HSE run on near-interface O vacancy with incorporated H in the HfO2/Si(001) stack, 6.5 Å into the amorphous HfO2 from interface 1, the upper (001) face of Si against HfO2 (remark: one site in one model; a lower structure may be missing; not checked against measurements) finished: E_bind(H) referenced to H interstitial 6.9 Å deep in a-HfO2, EF = EV of Si, positive for binding = -0.20 eV, EB for H relative to H_i 6.9 Å into a-HfO2 (EF at Si midgap, EB > 0 bound) = 0.93 eV